DFT results

| crystal | case | functional | minimum center–ligand bond length r(Nb–Cl) [Å] | center-to-ligand d_max(Nb–Cl) [Å] | Nb-O internuclear distance [Å] | smallest angle subtended at niobium by two bonded chlorine atoms [°] | largest Cl–Nb–Cl bond angle [°] | θ_min(Cl–Nb–O) [°] |
|---|---|---|---|---|---|---|---|---|
| gaseous NbCl5(thf) | name: pentachloro(tetrahydrofuran)niobium | ωB97X-D3(BJ) | 2.246 | 2.321 | 2.242 | 89 | 168 | 83 |